Computed values

Formula  System  Method  Remark  d(Si–Si) at the TS (bond cleaved) [Å]  Lower bound on the imaginary mode frequency at the first-order saddle point [1/cm]
bare Cu(111)  reaction Si2H6 → SiH3* + SiH3* (dissociative adsorption), 0.88 nm² cell  r²SCAN+rVV10  the saddle may be that of another motion  3.13  180